Within DFT (r2SCAN), an O atom (bonded to 2 Ga and 1 Zn; 3.67 Å from the defect) at interstitial H (charge -1; as a hydroxyl; nearest metals Zn at 2.3 Å, Ga at 2.3 Å, Ga at 2.5 Å, Ga at 2.6 Å and Zn at 2.9 Å) in a-InGaZnO$_{4}$ (remark: not checked against measurements; a learned potential made the glass; it may ionize in a larger cell; metals trap two of the electrons, and in HSE06 such forms are almost never as stable as charge +1; without the cell's charged background, about 0.2 eV higher per unit of positive charge; with the core hole its sign may differ) is found to have an O 1s binding energy shift in the initial-state approximation, relative to the O mean in the pristine film of 0.03 eV and an O 1s binding energy shift without final-state effects, relative to the same atom in the absence of the defect of 0.14 eV.
Within DFT (r2SCAN), an O atom (bonded to 1 Ga and 2 Zn; 2.90 Å from the defect) at an O vacancy (charge +2; the missing O was bonded to 4 Zn; nearest metals Zn at 1.9 Å, Zn at 2.4 Å, Zn at 2.7 Å, Zn at 2.8 Å and Ga at 3.1 Å) in amorphous Ga-Zn oxide (Ga:Zn = 1:5) (remark: not checked against measurements; a learned potential made the glass; includes a lasting rearrangement of the glass; without the cell's charged background, about 0.2 eV higher per unit of positive charge; with the core hole its sign may differ) is found to have an O 1s binding energy shift in the initial-state approximation, relative to the O mean in the pristine film of -0.60 eV and an O 1s binding energy shift without final-state effects, relative to the same atom in the absence of the defect of -0.47 eV.
An O atom (bonded to 1 In, 1 Ga and 2 Zn; 3.25 Å from the defect) at interstitial H (charge +1; as a hydroxyl; nearest metals In at 2.3 Å, In at 2.6 Å, Zn at 2.6 Å, In at 2.6 Å and In at 2.8 Å) in In-Ga-Zn oxide (amorphous, 4:1:1 metal atomic ratio) was studied in DFT (r2SCAN) (remark: not checked against measurements; a learned potential made the glass; without the cell's charged background, about 0.2 eV higher per unit of positive charge; with the core hole its sign may differ), where its O 1s binding energy shift in the initial-state approximation, relative to the O mean in the pristine film equals 0.37 eV and its O 1s binding energy shift without final-state effects, relative to the same atom in the absence of the defect equals 0.08 eV.
Within DFT (r2SCAN), an O atom (bonded to 2 In and 2 Ga; to 1 In and 2 Ga without the defect; 3.62 Å from the defect) at an O vacancy (charge +2; the missing O was bonded to 2 In and 1 Ga; nearest metals In at 2.1 Å, Ga at 2.5 Å, In at 2.6 Å, In at 3.2 Å and In at 3.3 Å) in indium gallium oxide (amorphous, 1 In per 1 Ga) (remark: not checked against measurements; a learned potential made the glass; includes a lasting rearrangement of the glass; without the cell's charged background, about 0.2 eV higher per unit of positive charge; with the core hole its sign may differ) is found to have an O 1s binding energy shift in the initial-state approximation, relative to the O mean in the pristine film of 0.50 eV and an O 1s binding energy shift without final-state effects, relative to the same atom in the absence of the defect of 0.54 eV.
An O atom (bonded to 1 In and 2 Ga; 2.78 Å from the defect) at an O vacancy holding one H (charge -1; as H on metal; the missing O was bonded to 1 Ga and 2 Zn; nearest metals Ga at 1.8 Å, Zn at 2.0 Å, Zn at 2.6 Å, Zn at 3.2 Å and Zn at 3.7 Å) in In-Ga-Zn oxide (amorphous, 1:1:2 metal atomic ratio) was studied in DFT (r2SCAN) (remark: not checked against measurements; a learned potential made the glass; it may ionize in a larger cell; metals trap two of the electrons, and in HSE06 such forms are almost never as stable as charge +1; includes a lasting rearrangement of the glass; without the cell's charged background, about 0.2 eV higher per unit of positive charge; with the core hole its sign may differ), where its O 1s binding energy shift in the initial-state approximation, relative to the O mean in the pristine film equals 0.15 eV and its O 1s binding energy shift without final-state effects, relative to the same atom in the absence of the defect equals 0.14 eV.
Within DFT (r2SCAN), an O atom (bonded to 3 Ga; 2.84 Å from the defect) at an O vacancy (charge +2; the missing O was bonded to 2 In and 2 Zn; nearest metals Zn at 2.2 Å, Zn at 2.7 Å, In at 2.9 Å, Ga at 3.1 Å and Ga at 3.1 Å) in In-Ga-Zn oxide (amorphous, 3:1:1 metal atomic ratio) (remark: not checked against measurements; a learned potential made the glass; without the cell's charged background, about 0.2 eV higher per unit of positive charge; with the core hole its sign may differ) is found to have an O 1s binding energy shift in the initial-state approximation, relative to the O mean in the pristine film of 0.82 eV and an O 1s binding energy shift without final-state effects, relative to the same atom in the absence of the defect of 0.09 eV.
An O atom (bonded to 2 In and 1 Ga; 3.16 Å from the defect) at an O vacancy (charge 0; the missing O was bonded to 1 In, 1 Ga and 1 Zn; nearest metals Ga at 1.5 Å, In at 1.7 Å, Zn at 2.0 Å, Ga at 3.1 Å and Zn at 3.5 Å) in In-Ga-Zn oxide (amorphous, 2:1:1 metal atomic ratio) was studied in DFT (r2SCAN) (remark: not checked against measurements; a learned potential made the glass; with the core hole its sign may differ), where its O 1s binding energy shift in the initial-state approximation, relative to the O mean in the pristine film equals -0.10 eV and its O 1s binding energy shift without final-state effects, relative to the same atom in the absence of the defect equals 0.07 eV.
An O atom (bonded to 3 In and 1 Ga; 3.32 Å from the defect) at an O vacancy (charge +2; the missing O was bonded to 2 In and 1 Ga; nearest metals In at 2.0 Å, In at 2.2 Å, Ga at 2.3 Å, In at 3.6 Å and Zn at 3.8 Å) in In-Ga-Zn oxide (amorphous, 10:1:1 metal atomic ratio) was studied in DFT (r2SCAN) (remark: not checked against measurements; a learned potential made the glass; includes a lasting rearrangement of the glass; without the cell's charged background, about 0.2 eV higher per unit of positive charge; with the core hole its sign may differ), where its O 1s binding energy shift in the initial-state approximation, relative to the O mean in the pristine film equals 0.18 eV and its O 1s binding energy shift without final-state effects, relative to the same atom in the absence of the defect equals -0.22 eV.
An O atom (bonded to 1 In and 2 Zn; 2.22 Å from the defect) at an O vacancy (charge +2; the missing O was bonded to 3 In and 2 Zn; nearest metals In at 2.0 Å, In at 2.4 Å, Zn at 2.5 Å, Zn at 2.7 Å and In at 2.7 Å) in indium zinc oxide (amorphous, 1 In per 1 Zn) was studied in DFT (r2SCAN) (remark: not checked against measurements; a learned potential made the glass; without the cell's charged background, about 0.2 eV higher per unit of positive charge; with the core hole its sign may differ), where its O 1s binding energy shift in the initial-state approximation, relative to the O mean in the pristine film equals -0.09 eV and its O 1s binding energy shift without final-state effects, relative to the same atom in the absence of the defect equals 0.25 eV.
Within DFT (r2SCAN), an O atom (bonded to 1 In, 1 Ga and 1 Zn; 3.27 Å from the defect) at interstitial H (charge +1; as a hydroxyl; nearest metals Zn at 2.3 Å, Zn at 2.4 Å, Zn at 2.4 Å, In at 2.5 Å and Zn at 2.6 Å) in In-Ga-Zn oxide (amorphous, 1:1:4 metal atomic ratio) (remark: not checked against measurements; a learned potential made the glass; includes a lasting rearrangement of the glass; without the cell's charged background, about 0.2 eV higher per unit of positive charge; with the core hole its sign may differ) is found to have an O 1s binding energy shift in the initial-state approximation, relative to the O mean in the pristine film of 0.40 eV and an O 1s binding energy shift without final-state effects, relative to the same atom in the absence of the defect of 0.15 eV.
Within DFT (r2SCAN), an O atom (bonded to 2 Ga and 1 Zn; 3.62 Å from the defect) at interstitial H (charge +1; as a hydroxyl; nearest metals Zn at 2.4 Å, Zn at 2.5 Å, Ga at 2.6 Å, Zn at 2.7 Å and In at 2.7 Å) in In-Ga-Zn oxide (amorphous, 1:3:2 metal atomic ratio) (remark: not checked against measurements; a learned potential made the glass; without the cell's charged background, about 0.2 eV higher per unit of positive charge; with the core hole its sign may differ) is found to have an O 1s binding energy shift in the initial-state approximation, relative to the O mean in the pristine film of -0.32 eV and an O 1s binding energy shift without final-state effects, relative to the same atom in the absence of the defect of 0.00 eV.
An O atom (bonded to 1 In and 4 Zn; 3.93 Å from the defect) at an O vacancy (charge 0; the missing O was bonded to 1 In and 3 Zn; nearest metals Zn at 1.8 Å, Zn at 1.8 Å, Zn at 1.8 Å, In at 2.2 Å and Zn at 3.1 Å) in indium zinc oxide (amorphous, 1 In per 3 Zn) was studied in DFT (r2SCAN) (remark: not checked against measurements; a learned potential made the glass; includes a lasting rearrangement of the glass; with the core hole its sign may differ), where its O 1s binding energy shift in the initial-state approximation, relative to the O mean in the pristine film equals -0.11 eV and its O 1s binding energy shift without final-state effects, relative to the same atom in the absence of the defect equals 0.03 eV.
Within DFT (r2SCAN), an O atom (bonded to 1 In and 3 Zn; 3.28 Å from the defect) at interstitial H (charge +1; as a hydroxyl; nearest metals Zn at 2.3 Å, In at 2.3 Å, Zn at 2.4 Å, Ga at 2.7 Å and Zn at 3.0 Å) in amorphous In-Ga-Zn oxide (In:Ga:Zn = 2:1:3) (remark: not checked against measurements; a learned potential made the glass; without the cell's charged background, about 0.2 eV higher per unit of positive charge; with the core hole its sign may differ) is found to have an O 1s binding energy shift in the initial-state approximation, relative to the O mean in the pristine film of -0.02 eV and an O 1s binding energy shift without final-state effects, relative to the same atom in the absence of the defect of 0.26 eV.
Within DFT (r2SCAN), an O atom (bonded to 2 In and 1 Ga; 3.30 Å from the defect) at an O vacancy (charge +2; the missing O was bonded to 2 In and 1 Ga; nearest metals In at 2.5 Å, In at 2.6 Å, Ga at 2.9 Å, Ga at 3.1 Å and In at 3.5 Å) in indium gallium oxide (amorphous, 3 In per 1 Ga) (remark: not checked against measurements; a learned potential made the glass; without the cell's charged background, about 0.2 eV higher per unit of positive charge; with the core hole its sign may differ) is found to have an O 1s binding energy shift in the initial-state approximation, relative to the O mean in the pristine film of 0.10 eV and an O 1s binding energy shift without final-state effects, relative to the same atom in the absence of the defect of 0.16 eV.
Within DFT (r2SCAN), an O atom (bonded to 3 In; to 4 In without the defect; 2.15 Å from the defect) at interstitial H (charge -1; as a hydroxyl; nearest metals In at 2.7 Å, In at 2.9 Å, In at 2.9 Å, In at 3.0 Å and In at 3.2 Å) in a-In$_{2}$O$_{3}$ (remark: not checked against measurements; a learned potential made the glass; the structure isn't a minimum in HSE06; it may ionize in a larger cell; metals trap two of the electrons, and in HSE06 such forms are almost never as stable as charge +1; includes a lasting rearrangement of the glass; without the cell's charged background, about 0.2 eV higher per unit of positive charge; with the core hole its sign may differ) is found to have an O 1s binding energy shift in the initial-state approximation, relative to the O mean in the pristine film of -0.60 eV and an O 1s binding energy shift without final-state effects, relative to the same atom in the absence of the defect of -0.58 eV.
An O atom (bonded to 3 Ga; 2.33 Å from the defect) at interstitial H (charge +1; as a hydroxyl; nearest metals Ga at 2.5 Å, Zn at 2.6 Å, Ga at 2.8 Å, Ga at 3.4 Å and Zn at 3.5 Å) in gallium zinc oxide (amorphous, 5 Ga per 1 Zn) was studied in DFT (r2SCAN) (remark: not checked against measurements; a learned potential made the glass; includes a lasting rearrangement of the glass; without the cell's charged background, about 0.2 eV higher per unit of positive charge; with the core hole its sign may differ), where its O 1s binding energy shift in the initial-state approximation, relative to the O mean in the pristine film equals -0.19 eV and its O 1s binding energy shift without final-state effects, relative to the same atom in the absence of the defect equals 0.15 eV.
Within DFT (r2SCAN), an O atom (bonded to 4 In; 3.62 Å from the defect) at an O vacancy (charge +2; the missing O was bonded to 2 In and 2 Zn; nearest metals Zn at 1.8 Å, In at 2.3 Å, Zn at 2.9 Å, In at 2.9 Å and Zn at 3.2 Å) in amorphous In-Ga-Zn oxide (In:Ga:Zn = 2:1:2) (remark: not checked against measurements; a learned potential made the glass; without the cell's charged background, about 0.2 eV higher per unit of positive charge; with the core hole its sign may differ) is found to have an O 1s binding energy shift in the initial-state approximation, relative to the O mean in the pristine film of 0.28 eV and an O 1s binding energy shift without final-state effects, relative to the same atom in the absence of the defect of -0.08 eV.
An O atom (bonded to 1 In and 3 Zn; 3.40 Å from the defect) at interstitial H (charge -1; as a hydroxyl; nearest metals Zn at 2.5 Å, Zn at 2.6 Å, In at 2.7 Å, Ga at 3.0 Å and Zn at 3.0 Å) in In-Ga-Zn oxide (amorphous, 1:3:6 metal atomic ratio) was studied in DFT (r2SCAN) (remark: not checked against measurements; a learned potential made the glass; it may ionize in a larger cell; metals trap two of the electrons, and in HSE06 such forms are almost never as stable as charge +1; includes a lasting rearrangement of the glass; without the cell's charged background, about 0.2 eV higher per unit of positive charge; with the core hole its sign may differ), where its O 1s binding energy shift in the initial-state approximation, relative to the O mean in the pristine film equals -0.47 eV and its O 1s binding energy shift without final-state effects, relative to the same atom in the absence of the defect equals -0.51 eV.
An O atom (neighbours Ga at 1.90 Å (which has 4 O), Zn at 1.90 Å (4 O), In at 2.10 Å (6 O), In at 2.47 Å (6 O)) in amorphous In-Ga-Zn oxide (In:Ga:Zn = 1:2:1) (defect-free, quenched sample 3) was studied in DFT (r2SCAN) (remark: not checked against measurements; a learned potential made the glass), where its O 1s binding energy shift in the initial-state approximation, relative to the O mean in the pristine film equals -0.12 eV.
Within DFT (r2SCAN), an O atom (bonded to 3 Ga; 3.41 Å from the defect) at interstitial H (charge -1; as a hydroxyl; nearest metals Ga at 2.4 Å, Ga at 2.5 Å, Ga at 2.5 Å, Ga at 2.6 Å and Ga at 2.9 Å) in a-Ga$_{2}$O$_{3}$ (remark: not checked against measurements; a learned potential made the glass; metals trap two of the electrons, and in HSE06 such forms are almost never as stable as charge +1; without the cell's charged background, about 0.2 eV higher per unit of positive charge; with the core hole its sign may differ) is found to have an O 1s binding energy shift in the initial-state approximation, relative to the O mean in the pristine film of -0.40 eV and an O 1s binding energy shift without final-state effects, relative to the same atom in the absence of the defect of -0.28 eV.
An O atom (bonded to 2 In and 2 Zn; 2.72 Å from the defect) at interstitial H (charge +1; as a hydroxyl; nearest metals Zn at 2.3 Å, Zn at 2.4 Å, Zn at 2.4 Å, In at 2.5 Å and Ga at 3.0 Å) in In-Ga-Zn oxide (amorphous, 4:2:3 metal atomic ratio) was studied in DFT (r2SCAN) (remark: not checked against measurements; a learned potential made the glass; without the cell's charged background, about 0.2 eV higher per unit of positive charge; with the core hole its sign may differ), where its O 1s binding energy shift in the initial-state approximation, relative to the O mean in the pristine film equals 0.55 eV and its O 1s binding energy shift without final-state effects, relative to the same atom in the absence of the defect equals 0.05 eV.